Calculations on F$_2$ adsorption on clean P4_2/mnm TiO$_2$(110) (coverage 0.87 per nm², intact) with RPBE-D3//r2SCAN+rVV10 (remark: not checked against measurements; depends on the slab's thickness; at best metastable, as a reacted form is lower in r2SCAN+rVV10) yield an adsorption energy (negative if bound) of -0.13 eV.
With optB88-vdW//rev-vdW-DF2, we obtain for AlH3(N(CH3)3) adsorbed on Rh(111) precovered with 2.5 Me-amd per nm² (1.57 nm² cell, Me-amd: N,N'-dimethylacetamidinate) (remark: the same calculation in rev-vdW-DF2 missed its lab check on clean surfaces; it may split as it lands) an adsorption energy E$_{ads}$ (negative = bound) of -3.13 eV.
Calculations on W(CH$_3$)$_6$ on the Si-terminated (112) surface of tetragonal WSi$_2$ bearing 4.8 CH$_3$ species per nm² (1.24 nm² cell) with r2SCAN+rVV10//rev-vdW-DF2 (remark: the same calculation in rev-vdW-DF2 missed its lab check on clean surfaces) yield an adsorption energy E$_{ads}$ (negative = bound) of -0.39 eV and an E$_{ads}$ − E$_{ads}$(clean surface), positive if weaker of 0.22 eV.
Calculations on c-C(CH$_3$)(SiI$_3$)CHCHCHCH adsorbed on HfSi(210) with Si termination (cell axes b < c < a) with optB88-vdW//rev-vdW-DF2 (remark: the same calculation in rev-vdW-DF2 missed its lab check; an adsorbate has partly split; some starts fell apart, so it may be short-lived) yield an adsorption energy E$_{ads}$ (negative = bound) of -2.47 eV and a formation energy relative to CH$_4$(g), SiH$_4$(g), HI(g) and H$_2$(g) of 1.82 eV.
Calculations on BCl3 adsorbed on Si(111), with one F on each top Si atom (coverage 0.87 per nm², intact) with HSE06-D3//r2SCAN+rVV10 (remark: not checked against measurements; an idealized termination; at best metastable, as a reacted form is lower in r2SCAN+rVV10) yield an adsorption energy (negative if bound) of -0.28 eV.
With r2SCAN+rVV10//rev-vdW-DF2, we obtain for CH3 adsorbed on Ru/Si-terminated CsCl-type RuSi(110) precovered with 6.2 CO per nm² (0.97 nm² cell) (remark: the same calculation in rev-vdW-DF2 missed its lab check on clean surfaces; the surface itself rearranges) an adsorption energy E$_{ads}$ (negative = bound) of -2.01 eV and an E$_{ads}$ − E$_{ads}$(clean surface), positive if weaker of -0.33 eV.
Calculations on CF$_2$ adsorbed on bare C(100)-(2×1), symmetric-dimer reconstruction (coverage 0.99 per nm², intact) with r2SCAN+rVV10 (remark: this method missed its lab check; a lower magnetic state wasn't used) yield an adsorption energy (negative if bound) of -3.75 eV.
Calculations on AlI$_3$ adsorption on NiAl(110) terminated by both Al and Ni, bearing 3.0 preadsorbed ethylcyclopentadienyl ligands per nm² (1.64 nm² cell) with RPBE//rev-vdW-DF2 (remark: the same calculation in rev-vdW-DF2 missed its lab check on clean surfaces; an adsorbed state may be short-lived; it may split as it lands) yield an adsorption energy E$_{ads}$ (negative = bound) of -0.86 eV.
Calculations on Co(Me-amd)2 adsorbed on Si-terminated CoSi2(111) precovered with 2.7 N(CH3)2 per nm² (1.49 nm² cell, Me-amd: N,N'-dimethylacetamidinate) with optB88-vdW//rev-vdW-DF2 (remark: the same calculation in rev-vdW-DF2 missed its lab check on clean surfaces; an adsorbed state may be short-lived) yield an adsorption energy E$_{ads}$ (negative = bound) of -3.19 eV and an E$_{ads}$ − E$_{ads}$(clean surface), positive if weaker of 0.90 eV.
Calculations on CH$_3$ on Al-terminated Al$_3$Ta(110) with 17.2 preadsorbed Al atoms per nm² (1.4 nm² cell) with r2SCAN+rVV10//rev-vdW-DF2 (remark: the same calculation in rev-vdW-DF2 missed its lab check on clean surfaces; the surface itself rearranges) yield an adsorption energy E$_{ads}$ (negative = bound) of -1.55 eV and an E$_{ads}$ − E$_{ads}$(clean surface), positive if weaker of 0.38 eV.
With r2SCAN+rVV10//rev-vdW-DF2, we obtain for MoF$_5$ on the Si-terminated (112) surface of tetragonal MoSi$_2$ bearing 6.5 CH$_3$ species per nm² (1.24 nm² cell) (remark: the same calculation in rev-vdW-DF2 missed its lab check on clean surfaces; the surface itself rearranges; the layer rearranges into a higher form than its reference, and a lower one may exist; the layer has a lower arrangement that the search missed; may include a further rebuilding of the surface) an adsorption energy E$_{ads}$ (negative = bound) of -1.80 eV and an E$_{ads}$ − E$_{ads}$(clean surface), positive if weaker of 1.61 eV.
With r2SCAN+rVV10, we obtain for ZrCp(NMe2)3 adsorbed on hydroxylated bixbyite In2O3(111), with 3.4 bridging OH per nm² (coverage 0.56 per nm², intact) (remark: not checked against measurements; a bond of the surface opens) an adsorption energy (negative if bound) of -1.76 eV.